Task: estimate the r2SCAN ΔSCF on r2SCAN+rVV10 geometries result for a surface Al atom (bonded to 3 O, and to C of the adsorbate; 0.3 Å above the adsorbate-free surface's top heavy atom) beside intact adsorbed benzene on bare α-Al2O3 (0001) substrate (adsorbed at an areal density of 0.73/nm²) (remark: its calibration, in a metal, may not carry over).
Answer: binding energy E_b of the aluminum 2p3/2 level with respect to the vacuum level of the surface without adsorbates (calibrated to one measured line) 78.55 eV